Compound  Space group  Functional  Maximum local moment m_max [μB]  μ_0M [T]  Magnitude of the spin polarization at the Fermi level [%]
CuVF4  I41md  r2SCAN+rVV10  1.87  0.33  100